Simulation summary

We ran RPBE on Bi2 cluster adsorbed on clean RuAl(110) (most stable configuration found, no reaction with the surface) (remark: the same calculation in r2SCAN+rVV10 missed its lab check) and found that its Eb/n relative to isolated adatoms (positive = attractive) is 0.02 eV, its binding energy of one atom to the rest of the adsorbed cluster, relative to an isolated adatom (positive if bound) is 0.05 eV and its E_bind per atom, free-atom reference (positive = stable) is 3.25 eV.
When the loss of one O atom from adsorbed CFO to the Ir(100) surface, leaving CF* and O* is calculated with rev-vdW-DF2, the r(O···C) of the scissile bond in the transition structure is 1.98 Å, the magnitude of the imaginary vibrational wavenumber at the saddle point, slab kept rigid is 458 cm-1, the net Bader charge of the adsorbate at the transition state is -0.84 e and the E_ZPE(TS) − E_ZPE(IS) is -0.06 eV.
We ran r2SCAN meta-GGA on interstitial C near the interface between nitrided SiO2 and the polar faces of 4H-SiC (0.6 Å into the amorphous SiO2 from interface 2, the C face, (000-1), of 4H-SiC against nitrided SiO2, bonded to 1 C + 1 O at charge +2, bonded to 1 C + 1 O + 1 Si at charge -2) (remark: one site in one model; one charge is only metastable; includes a wider rearrangement of the stack; the same calculation in HSE06 missed its lab check) and found that its E(+2/+1) − EV in terms of the 4H-SiC valence band edge is -0.14 eV, its E(+2/0) − EV in terms of the 4H-SiC valence band edge is -0.08 eV and its E(+1/0) − EV in terms of the 4H-SiC valence band edge is -0.03 eV.
We ran optB88-vdW//rev-vdW-DF2 on SiH2I adsorbed on Si-terminated PtSi(011) (axes b < a < c) precovered with 3.8 CH3 per nm² (1.58 nm² surface supercell) (remark: the same calculation in rev-vdW-DF2 missed its lab check on clean surfaces) and found that its formation energy relative to SiH4(g), HI(g) and H2(g) is -1.84 eV and its adsorption energy penalty vs. the clean surface (positive = weaker binding) is -0.03 eV.
When Mg:HfO2, tetragonal P42/nmc, 3.12% cation-site substitution with 1.56% compensating and 1.56% additional uncompensated O-site vacancies (σ = 0, single SQS configuration, Hf31MgO62) is calculated with DFT-LDA (remark: not checked against measurements; the tetragonal cell is distorted, and is tetragonal only on average), the pseudocubic lattice parameter, shortest axis is 5.000 Å, the intermediate pseudocubic lattice parameter is 5.000 Å and the maximum pseudocubic lattice parameter is 5.089 Å.
When the reaction 5 Mo(C6H6)2(g) + 3 SiH3CH3(g) → Mo5Si3(s) + 21/2 C6H6(g) + 15/2 H2(g) is calculated with optB88-vdW//rev-vdW-DF2 (remark: this method missed its lab check, putting depositions too far uphill), the ΔE_rxn (electronic) is -8.46 eV, the ΔG_rxn (200 °C, each gas at 1 bar) is -15.23 eV, the ΔG_rxn (300 °C, each gas at 1 bar) is -16.50 eV and the ΔG_rxn (400 °C, each gas at 1 bar) is -17.78 eV.
We ran r2SCAN meta-GGA on MoSi2 (P6222) (C40 structure, in shear on (11-21) along [1-100], other stresses relaxed) (remark: treated as a metal, though r2SCAN gives it a small gap) and found that its effective elastic constant of the slowest sound wave at shear strain γ = 17.5% is 49.2 GPa.
When an O vacancy with added 2 H near the interface of HfO2/SiO2 on Si(001) (model 2) (0.0 Å below the upper SiO2/Si(001) interface (interface 1), in the Si) is calculated with r2SCAN meta-GGA (remark: one site in one model; one charge is only metastable; the same calculation in HSE06 missed its lab check), the ε(+2/0) − E_VBM, Si is -0.57 eV and the ε(+1/0) − E_VBM, Si is -1.36 eV.
We ran r2SCAN on HSE06 geometries on interstitial Ti in diamond cubic Si (Fd-3m) (charge 0, spin 1, about C3v symmetry, nucleus: Ti with 10 Si at 2.43 to 2.78 Å, part of the defect and with the most spin) (remark: not checked against measurements; the ground state is unsure) and found that its ⁴⁷Ti quadrupolar coupling constant is -6.22 MHz.
When a Co substitutional on Y (Co_Y) in cubic yttrium oxide (charge +2, spin 3, on the Y site with 6 O at a mean 2.28 Å, about C1 symmetry, nucleus: Co with 4 O at 1.83 to 1.85 Å, part of the defect and with the most spin) is calculated with PBEsol on HSE06 geometries (remark: a lower, rearranged state exists), the Voronoi spin population of the atom is 3.080 electrons.
We ran HSE06 (relaxed in HSE06) + transition-state theory with r2SCAN prefactors on interstitial H in amorphous Ga2O3 (remark: a learned potential made the glass; the activation energy is too high, to judge by measurements) and found that its standard deviation over samples of Ea for defect diffusion, charge state +1, T from 100 to 400 °C is 0.21 eV.
When an interstitial Ni atom in Si-rich hydrogenated amorphous silicon nitride (a-SiN:H) containing 13 at.% H (averaged over the lowest-energy site in each cell) is calculated with HSE06 on r2SCAN geometries (remark: not checked against measurements; the glass is a bond-switching model; charge or spin leaves the guest in some cells), the (-1/0) charge transition level above the VBM is 2.42 eV.